First-principles data

Within hybrid DFT (HSE06), the arsenic vacancy (V_As) close to the interface of indium-terminated InAs(001) with HfO2 (8.1 Å deep in InAs, measured from interface 1 (upper cation-terminated (001) face of InAs against HfO2), 4 In neighbours) (remark: one site in one model; one charge is only metastable; this method missed its lab check) is found to have a vertical transition level relative to the valence band maximum of InAs, q = +3 → +2 of 0.80 eV, a lattice relaxation energy following the vertical +3 → +2 transition of 0.45 eV, a vertical transition level relative to the valence band maximum of InAs, q = +2 → +3 of -0.34 eV, a lattice relaxation energy following the vertical +2 → +3 transition of 0.70 eV and a ΔQ (+3/+2) of 8.8 amu^½ Å.